First-principles data

formula & space group & system & method & remark & result \\
\hline
MnS$_{2}$ & Pnma, no. 62 & under biaxial strain of +1.6% in the (001) plane, other dimensions fixed & PET-OMat-S (machine-learned potential) & doubtful: it relaxed to a cell whose proportions differ from the given one's by over 8% & energy relative to the unstrained cell 4.807 meV/atom; mean in-plane stress, positive in tension 2.605 GPa \\
CdZnW$_{2}$O$_{8}$ & P2, no. 3 & uniaxial [100] strain of +1.2% & PBE & - & energy relative to the unstrained cell 0.660 meV/atom; uniaxial stress, positive in tension 1.443 GPa \\
Al$_{2}$NP & R3m, no. 160 & strained +1.12% in shear between [0001] and [1-100] & MACE-MPA-0+D3(BJ) (machine-learned potential) & - & energy relative to the unstrained cell 0.298 meV/atom; shear stress 0.581 GPa \\
PtSn4-type IrSn$_{4}$ & - & under biaxial strain of +1.5% in the (001) plane & PBEsol & doubtful & energy relative to the unstrained cell 2.500 meV/atom \\